Simulation summary

[HSE06 + spin-orbit coupling] FePS [P21/c]: σ/τ (undoped, 600 K) = 8.1e-05 ×10¹⁸ per Ω m s, σ/τ (undoped, 900 K) = 0.0066 ×10¹⁸ per Ω m s
[HSE06 + spin-orbit coupling] Ca3LaP2N [Immm], holes: S at carrier concentration 1e+18 cm⁻³ and T = 300 K = 499 uV/K, S at carrier concentration 1e+19 cm⁻³ and T = 300 K = 306 uV/K, S at carrier concentration 1e+20 cm⁻³ and T = 300 K = 140 uV/K, S at carrier concentration 1e+21 cm⁻³ and T = 300 K = 45 uV/K
[r²SCAN] Ba3Ta6Si4O26 [P-62m], at 300 K: phonon frequency at 50% of cumulative κ_lat (grain size 100 nm) = 71 cm^-1, phonon frequency at 90% of cumulative κ_lat (grain size 100 nm) = 358 cm^-1
[r2SCAN + spin-orbit coupling] manganese palladium telluride Mn2Pd9Te [P4/mmm]: Mn orbital magnetic moment (spin quantization axis along c) = 0.012 μ_B, Te orbital magnetic moment (spin quantization axis along c) = 0.002 μ_B, m_orb(Mn) for M ∥ a = 0.013 μ_B, m_orb(Te) for M ∥ a = 0.002 μ_B
[r²SCAN] monoclinic hafnia [P2_1/c], O_i-Nb_Hf associate: transition level ε(−2/−1) measured from the VBM = 3.61 eV
[HSE06 + spin-orbit coupling] intermetallic Ba2CaBi2 [Cmc2_1], electrons: maximum power factor divided by relaxation time at 300 K = 5.0 ×10¹⁰ W/(m K² s), maximum power factor divided by relaxation time at 600 K = 13 ×10¹⁰ W/(m K² s), maximum power factor divided by relaxation time at 900 K = 21 ×10¹⁰ W/(m K² s)
[r2SCAN + spin-orbit coupling] TiCrIrAl [F-43m]: Cr orbital magnetic moment (spin quantization axis along [1 −1 1]) = 0.067 μ_B, Ti orbital magnetic moment (spin quantization axis along [110]) = -0.008 μ_B, Cr orbital magnetic moment (spin quantization axis along [110]) = 0.057 μ_B
[r2SCAN+rVV10] hexagonal AuSn(10-11) on top of cubic ZnTe(100): interface dipole barrier = -0.29 eV
[r2SCAN with HSE06 band edges] fergusonite lutetium niobate, W_Nb defect, in the growth that favours it most: formation energy at the VBM for charge state +1 = -3.54 eV, formation energy at the VBM for charge state 0 = 0.47 eV, formation energy at the VBM for charge state -1 = 5.21 eV
[r²SCAN] iron mercury thiocyanate [I-4]: rms displacement of Hg along c at 298 K = 0.238 Å, root-mean-square displacement of mercury perpendicular to the c axis at 298 K = 0.172 Å, rms displacement of Fe along c at 298 K = 0.222 Å, root-mean-square displacement of iron perpendicular to the c axis at 298 K = 0.169 Å, rms displacement of C along c at 298 K = 0.206 Å, root-mean-square displacement of carbon perpendicular to the c axis at 298 K = 0.174 Å
[r²SCAN] moissanite-6H (silicon carbide), neutral V_C defect, site 2b at 1/3 2/3 0.04, C-rich: formation energy = 4.93 eV
[r²SCAN] calcium iridium aluminum silicide Ca3IrAl3Si2 [P-62m]: unsigned quadrupole coupling constant (QCC) of Ir = 328 MHz, maximum iridium nuclear quadrupole resonance (NQR) frequency = 164 MHz
[r2SCAN+rVV10 with HSE06 band edges] trigonal BiPO4(10-10)/orthorhombic InI(001) heterojunction: valence band lineup (BiPO4 measured from InI) = -3.17 eV, conduction band lineup (BiPO4 measured from InI) = 0.38 eV
[r2SCAN with HSE06 band edges] B4 zinc oxide, Ti_Zn defect, in the growth that favours it most (remark: further charges may be stable): formation energy at the VBM for charge state +1 = -1.79 eV, formation energy at the VBM for charge state 0 = 0.71 eV
[r2SCAN+U] melilite-type Eu2MnSi2O7: Curie point temperature = 7.7 K, TMF = 12 K, paramagnetic Curie temperature θp = -10 K, magnon bandwidth = 2.0 meV, spin-wave stiffness = 3.6 meV Å², A_exch = 0.08 pJ/m
[r²SCAN] Sm2Cr2C3 [C2/m]: E_hull = 10 meV atom⁻¹
[r²SCAN] manganese chromium oxide Mn2CrO4 [C2/c]: paramagnetic Curie temperature θp = -274 K; vs experimental value: Mn2CrO4 (spinel): Curie-Weiss temperature = -300 K
[r²SCAN] BaC8 [P6/mmm]: luminous transmittance of a 10 nm thick film = 68 %
[r2SCAN + spin-orbit coupling] aluminum monoselenide [P6_3/mmc], holes: S at carrier concentration 1e+21 cm⁻³ and T = 600 K = 61 uV/K
[HSE] glassy O66.67Zr33.33, La_Zr defect (remark: this method failed its lab check; a learned potential made the glass): site-to-site standard deviation of the ε(0/-1) transition level relative to the valence band maximum = 0.24 eV
[r2SCAN+rVV10 with HSE06 band edges] film of hexagonal Hf5Ge3(10-10) on tetragonal Pb2ZrTiO6(100) [perovskite (110)] (remark: this method failed a lab check: a barrier's change between two metals on one substrate): Ec − EF at the interface = 0.28 eV
[r²SCAN] intermetallic Fe3Ni4Ir [C2/m]: Ir-site Vzz = 4.99 ×10²¹ V/m², EFG asymmetry (Ir) = 0.68, unsigned quadrupole coupling constant (QCC) of Ir = 98.5 MHz, maximum iridium nuclear quadrupole resonance (NQR) frequency = 52.9 MHz
[r²SCAN] barium zirconium vanadium sulfide Ba2ZrVS6 [Fm-3m]: average partial charge on barium by Bader partitioning = 1.55 e, average partial charge on zirconium by Bader partitioning = 2.16 e, average partial charge on vanadium by Bader partitioning = 1.68 e, average partial charge on sulfur by Bader partitioning = -1.16 e
[r2SCAN+U shifted to the HSE06 gap] yttrium cobalt iron oxide Y2CoFeO6 [C2/m]: refractive index at 589 nm nearly normal to the ac plane = 2.37, refractive index n for 589 nm light polarised nearly normal to the b–c plane = 2.39, principal index of refraction at λ = 589 nm with vibration direction 6° from c = 2.43